First-principles data

According to r2SCAN, a neutral vacancy on the oxygen sublattice in beta-mercuric chromate (site 8g at 0.24 0.47 0.25, O-rich) has a unrelaxed formation energy of 3.48 eV and a change of net moment of 0.0 μB.

At the r2SCAN level, a neutral vacancy on the arsenic sublattice in As1 Rh1 V1 (space group Pnma) (As-rich) (remark: ends as Rh on As's site beside a vacancy of Rh) shows a unrelaxed formation energy of 4.05 eV.

According to r2SCAN, a neutral vacancy on the manganese sublattice in As2 Ca1 Mn2 (space group P3̄m1) (Mn-rich) has a unrelaxed formation energy of 1.74 eV and a change of net moment of 5 μB.

According to r2SCAN, a neutral vacancy on the cobalt sublattice in Heusler Co₂MnSn (Co-rich) has a unrelaxed formation energy of 0.68 eV and a change of net moment of 0.8 μB.